First-principles data

crystal; symmetry; theory; result
monoclinic Pt2Sc2GeSi3; Cm, #8; r²SCAN; "average QTAIM atomic volume of Sc 10.8 Å^3; average QTAIM atomic volume of Pt 22.9 Å^3; average QTAIM atomic volume of Ge 18.4 Å^3; average QTAIM atomic volume of Si 15.0 Å^3"
cubic intermetallic TaCoIrZn; F-43m, #216; r²SCAN; "average QTAIM atomic volume of Ta 12.7 Å^3; average QTAIM atomic volume of Co 12.3 Å^3; average QTAIM atomic volume of Ir 20.3 Å^3; average QTAIM atomic volume of Zn 11.0 Å^3"